Computed values

formula, case, theory, remark, lower limit of log10 of the uptake rate on TiSi2(001) over that on SiO2 (150 °C), lower limit of log10 of the uptake rate on TiSi2(001) over that on SiO2 (250 °C), lower limit of log10 of the uptake rate on TiSi2(001) over that on SiO2 (350 °C), upper limit of log10 of the uptake rate on TiSi2(001) over that on SiO2 (150 °C), upper limit of log10 of the uptake rate on TiSi2(001) over that on SiO2 (250 °C), upper limit of log10 of the uptake rate on TiSi2(001) over that on SiO2 (350 °C)
bare (001)-oriented C54 TiSi₂ compared to amorphous SiO₂ having 4.1 OH sites per square nanometer, "initial uptake of Mo(C6H6)2 with no inhibitor, precursor at 10 Pa", transition-state theory on optB88-vdW//r2SCAN+rVV10 (no better than guessing on published processes), "r2SCAN+rVV10 missed its lab check on sticking probabilities; first steps on ideal surfaces, not a film's selectivity; one patch of a glass that a learned potential made; the limits are for a further step that takes 1 s or no time; the slab has a lower form; this approach missed its lab check on selectivity; uptake on SiO2 may be too low; uptake on TiSi2(001) may be too low", -9.5, -7.9, -6.5, -6.1, -2.2, 0.6